* AlAsGaSb (R3m, No. 160), neutral vacant Al site, 28-atom supercell, referenced to the pure elements: DFT (PBE) E_f 2.28 eV
* AsF6Sb (Pm, No. 6), Si on the As site, sublattice concentration 1/4: PBE+D3 net spin magnetization integrated over the cell 1 μ_B, largest local magnetic moment (spin contribution) 0.666 μ_B